According to r2SCAN+rVV10//rev-vdW-DF2, the reaction CH3CH2CHC* → CH3CHCHC* + H* on Ru(0001) (remark: the same calculation in rev-vdW-DF2 missed its lab check) has an ETS − EIS, with the adsorbed reactant as initial state of 0.73 eV.
According to optB88-vdW//rev-vdW-DF2, the reaction SiClF2* → SiClF* + F* on Si-terminated Mo3Si(110) (remark: the same calculation in rev-vdW-DF2 missed its lab check) has an ETS − EIS, with the adsorbed reactant as initial state of 0.68 eV.
According to r2SCAN+rVV10//rev-vdW-DF2, the Ta(CH3NCH2)* → Ta* + CH3NCH2* step on aluminum-terminated Al3Ta(110) (remark: the same calculation in rev-vdW-DF2 missed its lab check) has an ETS − EIS, with the adsorbed reactant as initial state of 1.79 eV.
According to RPBE//rev-vdW-DF2, the Mo(CO)4* fragmentation step giving Mo(CO)3* + CO* on an Mo(111) slab has an ETS − EIS, with the adsorbed reactant as initial state of 0.01 eV.
According to r2SCAN+rVV10//rev-vdW-DF2, the dissociation of BHN(C(CH3)(NCH3))(CH3)* into Me-amd* and BH* on Ir(111) (Me-amd: N,N'-dimethylacetamidinate) (remark: the same calculation in rev-vdW-DF2 missed its lab check) has an ETS − EIS, with the adsorbed reactant as initial state of 0.63 eV.
According to r2SCAN+rVV10//rev-vdW-DF2, MoO(NH2)* → Mo(NH2)* + O* on the Mo/N-terminated β-Mo2N(001) surface (remark: the same calculation in rev-vdW-DF2 missed its lab check) has an ETS − EIS, with the adsorbed reactant as initial state of 1.83 eV.
According to r2SCAN+rVV10//rev-vdW-DF2, breakdown of CH2OH already adsorbed on N/Ti-terminated TiN(100) into CH2* and OH* (remark: the same calculation in rev-vdW-DF2 missed its lab check) has an ETS − EIS, with the adsorbed reactant as initial state of 0.72 eV.
According to optB88-vdW//rev-vdW-DF2, the reaction Co(NO)* → Co* + NO* on Co/Si-terminated CoSi(100) precovered with 15.4 Si per nm² (surface cell area 1.17 nm²) (remark: the same calculation in rev-vdW-DF2 missed its lab check on clean surfaces' barriers; the surface itself rearranges; the program warned about an electronic state; the layer rearranges into a higher form than its reference, and a lower one may exist) has an ETS − EIS, with the adsorbed reactant as initial state of 0.87 eV and a coverage-induced shift of the transition-state energy from its clean-surface value, both relative to the gas phase of -0.97 eV.
According to r2SCAN+rVV10//rev-vdW-DF2, breakdown of CH3CCH already adsorbed on Al/Rh-terminated RhAl(110) into CH3C* and CH* (remark: the same calculation in rev-vdW-DF2 missed its lab check) has an ETS − EIS, with the adsorbed reactant as initial state of 2.03 eV and an apparent activation barrier, referenced to the gas-phase reactant of -0.56 eV.
At the RPBE//rev-vdW-DF2 level, cleavage of iodine from surface-bound SiCl2I, with SiCl2 and I both staying adsorbed, on CoSi2(111) terminated by silicon shows an ETS − EIS, with the adsorbed reactant as initial state of 0.06 eV.
According to rev-vdW-DF2, the reaction cyclo[CH2CH2CH2CH2CH2CH]* → cyclo[CH2CH2CH2CH2CHCH]* + H* on Si-terminated TiSi(210) (axes b < c < a) (remark: this method missed its lab check) has an ETS − EIS, with the adsorbed reactant as initial state of 0.80 eV.
According to optB88-vdW//rev-vdW-DF2, the reaction SiClI3* → SiClI2* + I* on Si-terminated TaSi2(10-12) (remark: the same calculation in rev-vdW-DF2 missed its lab check) has an ETS − EIS, with the adsorbed reactant as initial state of 0.09 eV and an apparent activation barrier, referenced to the gas-phase reactant of -0.69 eV.
At the rev-vdW-DF2 level, the dissociation of Al(CH3CH(CH3)O)(CH3)* into Al(CH3)* and CH3CH(CH3)O* on Al-terminated γ-TiAl(110) (remark: this method missed its lab check) shows an ETS − EIS, with the adsorbed reactant as initial state of 0.52 eV.
According to optB88-vdW//rev-vdW-DF2, the reaction cyclo[CH(SiH)CHCHCHCH]* → (Cp)* + SiH* on Ni/Si-terminated NiSi(010) (axes b < a < c) (remark: the same calculation in rev-vdW-DF2 missed its lab check) has an ETS − EIS, with the adsorbed reactant as initial state of 0.67 eV.
According to rev-vdW-DF2, the surface reaction C2H4* → CH2CH* + H* on the Ni-terminated δ-Ni2Si(100) surface (axes b < a < c) (remark: this method missed its lab check) has an ETS − EIS, with the adsorbed reactant as initial state of 0.93 eV and an apparent activation barrier, referenced to the gas-phase reactant of -0.43 eV.
At the rev-vdW-DF2 level, *SiH3I → *SiH3 + *I over Cu(111) (remark: this method missed its lab check) shows an ETS − EIS, with the adsorbed reactant as initial state of 0.04 eV and an apparent activation barrier, referenced to the gas-phase reactant of -0.61 eV.
At the rev-vdW-DF2 level, splitting of chemisorbed SiF2N(CH3)2 into adsorbed SiFN(CH3)2 and a fluorine adatom on Si-terminated WSi2(112) with the tetragonal structure (remark: this method missed its lab check) shows an ETS − EIS, with the adsorbed reactant as initial state of 0.68 eV.
According to RPBE//rev-vdW-DF2, the elementary step CCCCC* → CCCC* + C* on NiSi2(111) with Si termination (remark: the surface itself rearranges) has an ETS − EIS, with the adsorbed reactant as initial state of 1.88 eV.
According to optB88-vdW//rev-vdW-DF2, the reaction Si3H8* → SiH3SiH2* + SiH3* on Si-terminated tetragonal MoSi2(112) precovered with 12.1 O per nm² (surface cell area 1.24 nm²) (remark: the same calculation in rev-vdW-DF2 missed its lab check on clean surfaces' barriers; the surface itself rearranges; the layer has a lower arrangement that the search missed; may include a further rebuilding of the surface; a lower path, on which other bonds change too, may exist; only an estimate, as no saddle converged) has an ETS − EIS, with the adsorbed reactant as initial state of 1.24 eV and an ETS − E(separately adsorbed products) of 1.01 eV.
According to rev-vdW-DF2, the IrSi(011) surface reaction cyclo[C(CH2CH3)(SiH)CHCHCHCH]* → cyclo[C(CH2CH3)(Si)CHCHCHCH]* + H* (silicon termination, unit cell with b < a < c) (remark: this method missed its lab check) has an ETS − EIS, with the adsorbed reactant as initial state of 0.28 eV.
At the r2SCAN+rVV10//rev-vdW-DF2 level, the reaction CH2OH* → CHOH* + H* on Rh(211) (remark: the same calculation in rev-vdW-DF2 missed its lab check; the slab's lower magnetic state isn't used) shows an ETS − EIS, with the adsorbed reactant as initial state of 0.25 eV.
At the rev-vdW-DF2 level, bond scission in Ta(HI)(NH)I2* to give Ta(NH)I2* and HI* on the N-terminated ε-TaN(10-11) slab (remark: this method missed its lab check; only an estimate, as no saddle converged) shows an ETS − EIS, with the adsorbed reactant as initial state of 0.15 eV.
At the RPBE//rev-vdW-DF2 level, the reaction CO* → C* + O* on Sc/Si-terminated ScSi(010) (axes c < a < b) (remark: the program warned about an electronic state) shows an ETS − EIS, with the adsorbed reactant as initial state of 0.77 eV and an apparent activation barrier, referenced to the gas-phase reactant of -0.39 eV.
At the RPBE//rev-vdW-DF2 level, the surface reaction Ti(C6H6)2_ads → Ti(C6H6)_ads + C6H6_ads on C54 TiSi2(111), Si termination (remark: the saddle is mainly another motion than the bond's breaking; the reactant is unbound in this method, so this means little) shows an ETS − EIS, with the adsorbed reactant as initial state of 0.62 eV.
According to rev-vdW-DF2, CH3CH dissociation into CH3 and CH on the Si-terminated (011) surface of PtSi (lattice axes b < a < c) (remark: this method missed its lab check) has an ETS − EIS, with the adsorbed reactant as initial state of 2.29 eV.
At the r2SCAN+rVV10//rev-vdW-DF2 level, breakdown of Ni(CO)2 already adsorbed on Al/Ni-terminated NiAl(110) into Ni(CO)* and CO* (remark: the same calculation in rev-vdW-DF2 missed its lab check) shows an ETS − EIS, with the adsorbed reactant as initial state of 0.55 eV.
At the r2SCAN+rVV10//rev-vdW-DF2 level, the reaction Zr(N(CH3)2)2* → Zr(N(CH3)2)* + N(CH3)2* on Si-terminated ZrSi2(021) (axes c < a < b) (remark: the same calculation in rev-vdW-DF2 missed its lab check) shows an ETS − EIS, with the adsorbed reactant as initial state of 0.97 eV.
According to RPBE//rev-vdW-DF2, the reaction AlCl* → Al* + Cl* on Al/Co-terminated CoAl(110) has an ETS − EIS, with the adsorbed reactant as initial state of 1.28 eV and an apparent activation barrier, referenced to the gas-phase reactant of -1.36 eV.
At the optB88-vdW//rev-vdW-DF2 level, cleavage of fluorine from surface-bound SiF2CH3, with SiFCH3 and F both staying adsorbed, on NbSi2(10-12) terminated by silicon (remark: the same calculation in rev-vdW-DF2 missed its lab check) shows an ETS − EIS, with the adsorbed reactant as initial state of 0.45 eV.
According to RPBE//rev-vdW-DF2, the reaction CH3I* → CH3* + I* on Ru/Si-terminated CsCl-type RuSi(110) has an ETS − EIS, with the adsorbed reactant as initial state of 1.05 eV and an apparent activation barrier, referenced to the gas-phase reactant of 0.90 eV.
At the r2SCAN+rVV10//rev-vdW-DF2 level, the reaction Hf(N(CH3)2)(NH)* → Hf(N(CH3)2)* + NH* on Hf/N-terminated HfN(100) (remark: the same calculation in rev-vdW-DF2 missed its lab check; the program warned about an electronic state) shows an ETS − EIS, with the adsorbed reactant as initial state of 2.49 eV.